Simulation summary

PET-MAD-S 1.6+D3(BJ) (machine-learned potential) run on InGa2Al3N6 (P3m1), -3% uniaxial strain along [0001] finished: E_strain = 10.13 meV per atom, axial stress under uniaxial loading (tensile positive) = -9.237 GPa
PET-OMAD-S+D3(BJ) (machine-learned potential) run on ZrTiO4 (Cmmm), -0.5% biaxial strain in the (001) plane finished: E_strain = 0.663 meV per atom, average in-plane stress (σxx + σyy)/2 (tensile > 0) = -1.862 GPa
PET-OMat-S+D3(BJ) (machine-learned potential) run on YSc3InN5 (Cm), +3.6% uniaxial strain along [010], other dimensions held finished: E_strain = 17.00 meV per atom, axial stress under uniaxial loading (tensile positive) = 12.00 GPa
PBE+D3(BJ) run on BiSbSe₃ (R3m, #160), -1.5% uniaxial strain along [11-20], other dimensions held finished: E_strain = 1.796 meV per atom, axial stress under uniaxial loading (tensile positive) = -1.405 GPa
PET-MAD-S 1.6 (machine-learned potential) run on Te (tellurium) (Pm-3m, #221), +1% biaxial strain in the (001) plane finished: E_strain = 1.981 meV per atom, average in-plane stress (σxx + σyy)/2 (tensile > 0) = 0.950 GPa
non-SCC DFTB (tight binding) run on quartz (silicon dioxide) (P3₂21, #154), +0.5% biaxial strain in the (0001) plane finished: E_strain = 0.145 meV per atom, average in-plane stress (σxx + σyy)/2 (tensile > 0) = 0.373 GPa
MACE-MPA-0 (machine-learned potential) run on HfTaTiVSi8 (Cm), -1% uniaxial strain along [010] finished: E_strain = 1.031 meV per atom, axial stress under uniaxial loading (tensile positive) = -2.285 GPa
GFN1-xTB (tight binding) run on SnGe3 (P3m1), +1.5% shear strain between [1-100] and [0001] finished: E_strain = 0.408 meV per atom, stress in shear = 0.332 GPa
r2SCAN run on SnGe (P3m1), -2% biaxial strain in the (0001) plane finished: E_strain = 10.12 meV per atom, average in-plane stress (σxx + σyy)/2 (tensile > 0) = -2.730 GPa
EDIP (force field) run on 8H-silicon carbide (P6₃mc, #186), +3% biaxial strain in the (10-10) plane, other dimensions held finished: E_strain = 31.93 meV per atom, average in-plane stress (σxx + σyy)/2 (tensile > 0) = 15.85 GPa
PBE+D3(BJ) run on Nb2O5 (P21/m), +1.2% uniaxial strain along [100] finished: E_strain = 0.767 meV per atom, axial stress under uniaxial loading (tensile positive) = 1.760 GPa
rigid-ion Morse (force field) run on BaCaTi2O6 (I-42m), +3.6% biaxial strain in the (100) plane, other dimensions held (remark: doubtful) finished: E_strain = 36.43 meV per atom, average in-plane stress (σxx + σyy)/2 (tensile > 0) = 12.23 GPa
LDA run on Al3AsSb2 (P3m1), -1.5% biaxial strain in the (11-20) plane finished: E_strain = 4.742 meV per atom, average in-plane stress (σxx + σyy)/2 (tensile > 0) = -1.948 GPa
PBE+D3(BJ) run on Sb₂Se₃ (antimony triselenide) (Pnma, #62), +3% uniaxial strain along [010] finished: E_strain = 4.464 meV per atom, axial stress under uniaxial loading (tensile positive) = 1.796 GPa
PET-MAD-S 1.6 (machine-learned potential) run on Ag₂Tl₂AsCl (Pmn2₁, #31), +1% uniaxial strain along [001] finished: E_strain = 0.189 meV per atom, axial stress under uniaxial loading (tensile positive) = 0.236 GPa
PBE run on PbO (lead monoxide), 2D slab, +6% uniaxial strain in its plane, at right angles to a shortest lattice vector finished: E_strain = 0.487 meV per atom, σ2D (uniaxial, tensile positive) = 0.160 N/m